Calculated properties

According to PET-OMAD-S (machine-learned potential), ZnS (space group P6₂22) has a lowest zone-center optical phonon frequency (negative if imaginary) of 59.56 1/cm. At the rev-vdW-DF2 level, BN (space group Fmm2) (-3% uniaxial strain along [010], other dimensions held) shows a lowest zone-center optical phonon frequency (negative if imaginary) of 737.4 1/cm. According to DFT (PBEsol), ordered Hf₀.₅Zr₀.₅O₂ (space group Pc) has a lowest zone-center optical phonon frequency (negative if imaginary) of 112.8 1/cm, a ⟨ε∞⟩ of 5.129 and a directionally averaged long-wavelength refractive index of 2.265. According to PBE+U, TiBaO₂S (space group P4/mmm) has a lowest zone-center optical phonon frequency (negative if imaginary) of -335.5 1/cm. At the PET-MAD-S 1.6 (machine-learned potential) level, BeGeAs₂ (space group R3m) shows a lowest zone-center optical phonon frequency (negative if imaginary) of 75.01 1/cm. According to PBE+D3(BJ), ZrCl₄ (space group P2/c) (-2.4% biaxial strain in the (010) plane) has a lowest zone-center optical phonon frequency (negative if imaginary) of 48.85 1/cm, a ⟨ε∞⟩ of 3.467 and a directionally averaged long-wavelength refractive index of 1.862. According to DFT (PBEsol), tetragonal PbTiO3 (space group P4mm) has a lowest zone-center optical phonon frequency (negative if imaginary) of 89.28 1/cm, a ⟨ε∞⟩ of 7.190, a directionally averaged long-wavelength refractive index of 2.681 and a ne − no of -0.111. As measured, it has an electronic permittivity of 7 (300 K) and a refractive index of 2.6977 (at 589 nm). At the PET-OMat-S (machine-learned potential) level, K2NiF4-type SnBa₂O₄ (+1.5% biaxial strain in the (001) plane) shows a lowest zone-center optical phonon frequency (negative if imaginary) of 102.6 1/cm. According to WC, Sn₃Se₂Te (space group Immm) has a lowest zone-center optical phonon frequency (negative if imaginary) of -41.40 1/cm. At the SevenNet-0 (machine-learned potential) level, ZnNi₃Si (space group Pm-3m) shows a lowest zone-center optical phonon frequency (negative if imaginary) of -171.7 1/cm. According to PET-MAD-S 1.6 (machine-learned potential), ordered Zr₀.₅Ti₀.₅N (space group P-6m2) (+1.5% biaxial strain in the (0001) plane) has a lowest zone-center optical phonon frequency (negative if imaginary) of 197.5 1/cm. According to DFT (PBE), Cu2NF (space group P-4m2) has a lowest zone-center optical phonon frequency (negative if imaginary) of 43.60 1/cm. According to DFT (PBE), SnTiPb₂O₆ (space group Pmm2) has a lowest zone-center optical phonon frequency (negative if imaginary) of -30.05 1/cm, a ⟨ε∞⟩ of 6.268 and a directionally averaged long-wavelength refractive index of 2.504. According to CHGNet 0.3.0 (machine-learned potential), CrZrCaSrO₆ (space group Pmmm) has a lowest zone-center optical phonon frequency (negative if imaginary) of -177.8 1/cm. At the DFT-LDA level, K2PdC2 (space group P-3m1) (+2.4% uniaxial strain along [0001]) shows a lowest zone-center optical phonon frequency (negative if imaginary) of 56.82 1/cm. According to WC, InGaPSb (space group Pmm2) (+2% biaxial strain in the (001) plane) has a lowest zone-center optical phonon frequency (negative if imaginary) of 55.10 1/cm.